DFT results

r2SCAN+rVV10 predicts that ZrSiSe4 (C2/m) has a formation energy of -0.98 eV per atom. GGA-PBEsol gives a (001)-oriented surface of ScFe intermetallic (I4/mcm) a surface energy of 1.31 J/m². r²SCAN gives Mg3FeInN4 (magnesium iron indium nitride) (Pbcn) a largest atomic moment of 3.47 μB, a magnetisation of 0.00 T and a lead of parallel spins over the best other order of -271 meV per magnetic atom. r2SCAN+rVV10 predicts that Cu18Zn2O15 (I41/a) has a net magnetic moment of 0.00 μB per atom.